First-principles data

- Ni2Rh3Ir2 (space group P-1): r2SCAN (remark: metallic, and in good metals electrons carry most of the heat) K/μ 1.87, compressional wave velocity 5.57 km/s, shear wave velocity 3.11 km/s, average sound speed v_avg 3.46 km/s, Debye temp. 438 K, glass limit of κ_lat 1.2 W/(m K)
- CrRu₅ (space group Amm2, #38): r2SCAN (remark: metallic, and in good metals electrons carry most of the heat) K/μ 1.64, compressional wave velocity 6.71 km/s, shear wave velocity 3.89 km/s, average sound speed v_avg 4.31 km/s, Debye temp. 541 K, glass limit of κ_lat 1.4 W/(m K)